Simulation summary

DFT (PBEsol) gives the In_{Cd} defect in Ca-Cd-Bi compound Ca2CdBi2 (space group Cmc21) (on 1 of 6 sublattice sites) a computed HOMO-LUMO gap of 0.000 eV.
DFT (PBEsol) gives the Ca-Mg-Al compound Ca6Mg5Al (space group C2/m) a N(E) within ~0.4 eV of E_F of 0.746 states/eV per atom.
PET-OMat-S (machine-learned potential) gives the (1 0 0) surface of vanadium molybdenum nitride VMoN (space group P4/nmm) (thickness t = 5.8 Å) a γ_surf of 2.20 J/m2.
DFT (PBEsol) predicts that the V_{Se}^{×} defect (site 4 of 6) in Hg4SiSe6 (space group Cc) (44-atom cell, chemical potentials of the pure elements) has a defect formation energy of 1.32 eV.
r2SCAN meta-GGA predicts that the He_{i}^{×} defect in durangite (NaAlAsO4F) (32-atom cell, chemical potentials of the pure elements) has a defect formation energy of 0.97 eV.
DFT (PBEsol) predicts that Os substituting for Fe in FeGe2 (space group I4/mcm) (1 in 8) has a N(E) within ~0.4 eV of E_F of 0.549 states/eV per atom, a degree of spin polarisation around E_F of -28.75 %, a total spin magnetic moment of the cell of 8.171 Bohr magnetons and a highest spin moment of any atom of 1.355 Bohr magnetons.
DFT (PBEsol) predicts that the (0 0 1) surface of PtGeTe (space group P213) (thickness t = 12.5 Å) has a WF of 4.73 eV.
DFT (PBEsol) predicts that Ag2Ga2SO3 (space group C2) has a V/N of 14.9 Å^3/atom.
AM05 gives the V_{Nb}^{×} defect (site 2 of 3) in Ti-Nb compound Ti4Nb3 (space group P21/m) (28-site supercell) a N(E) within ~0.4 eV of E_F of 1.508 states/eV per atom.
HSE06 hybrid DFT predicts that MnFe5GeGa (space group Amm2) has a N(E) within ~0.4 eV of E_F of 0.329 states/eV per atom, a degree of spin polarisation around E_F of -19.52 % and a highest spin moment of any atom of 3.990 Bohr magnetons.
MN15-L predicts that the Na_{Sr} defect in strontium yttrium oxide SrY2O4 (space group Cmcm) (25% Na substitution) has a total spin magnetic moment of the cell of 1 Bohr magnetons and a highest spin moment of any atom of 0.182 Bohr magnetons.
r2SCAN meta-GGA gives the B_{C} defect (3-fold site) in yttrium chromium carbide Y2Cr2C3 (space group C2/m) (on 1 of 12 sublattice sites) an energy of substitution of 0.39 eV.